Task: estimate the r2SCAN meta-GGA result for a missing oxygen atom near the interface of o-HfO$_{2}$(100) on a-SiO$_{2}$ (4.4 Å into the amorphous SiO2 from interface 1, at a site bonded to 2 Si) (remark: one site in one model; shallow levels aren't counted).
Answer: equilibrium defect charge state for E$_{F}$ at the orthorhombic HfO$_{2}$ VBM 2 e and stable charge q for E$_{F}$ at the CBM of orthorhombic HfO$_{2}$ 0.00 e